According to r²SCANh, Na4In4As3P (P1) (remark: doubtful: it includes the strain energy of another functional's geometry) has a ΔE_mix vs. C2/m NaInP and C2/m NaInAs of 1.028 meV/atom.